## Ag5Te2Br [Pnma]
r2SCAN meta-GGA results
net magnetic moment: 0.0 μB/atom

## HfGeSi [Cmcm], compare: mixture
GGA-PBE results
volume in PBE: 17.28 Å³ per atom
formation energy in PBE: -0.514 eV per atom